Calculated properties

| Crystal | Symmetry | Theory | ρ [g cm⁻³] | E_compound − E_competing phases [meV atom⁻¹] | Cohesive energy (E_coh) [eV per atom] | Total density of states (TDOS) at E_F [per eV per atom] |
|---|---|---|---|---|---|---|
| VMn2B4 | Immm | r2SCAN meta-GGA | 5.94 | -13 | 5.76 | 0.25 |